[PBEsol] ordered Co2Si0.5Ge0.5 in P21/m, (010) facet, film thickness 5.6 Å: WF = 4.90 eV